When Ag2TeI4 (I4/m, No. 87) is calculated with r2SCAN+rVV10, the computed bandgap energy is 1.7 eV.